HSE06 on r2SCAN geometries predicts that an O atom (bonded to 1 In and 4 Zn at 2.00 to 2.22 Å) in amorphous In-Zn oxide (In:Zn = 1:3) (defect-free, quenched sample 2) (remark: such values missed their lab check; a learned potential made the glass) has a quadrupole coupling C_Q of ¹⁷O of 0.67 MHz.
HSE06 on r2SCAN geometries gives an O atom (bonded to 1 In, 1 Ga and 2 Zn; 3.54 Å from the defect) at an O vacancy holding one H (charge +1; as H on metal; the missing O was bonded to 2 In and 2 Zn; nearest metals Zn at 2.0 Å, In at 2.2 Å, Zn at 2.2 Å, In at 2.3 Å and Ga at 3.7 Å) in amorphous 5:1:6 indium-gallium-zinc oxide (remark: such values missed their lab check; a learned potential made the glass) a quadrupole coupling C_Q of ¹⁷O of 3.02 MHz.